formula & case & theory & remark & initial-state N 1s BE shift due to the defect for the atom with the highest of 4 distinct values 3.2 Å from its center [eV] & defect-induced initial-state N 1s CLS of a single atom at 3.3 Å from the centre of the defect [eV] & defect-induced initial-state Ga 2p CLS of a single atom at 3.6 Å from the centre of the defect [eV] \\
\hline
Al2O3 layer on the (0001) surface of GaN & N vacancy (charge +3; 1.5 Å into the GaN from the interface at the Ga face (0001) of GaN; nearest its centre are O at 0.2 Å, Ga at 1.8 Å and Ga at 2.0 Å) in a stack & PBEsol on HSE06 geometries & atoms' shifts narrowly missed their lab check; one small model of the interface; the glass has partly ordered; includes a wider rearrangement of the stack; atoms move off their sites & 1.04 & 0.76 & 0.72 \\